[DFT-r2SCAN] ScWC₂(10-14) (space group R-3m, #166): γ_surf = 1.33 J/m2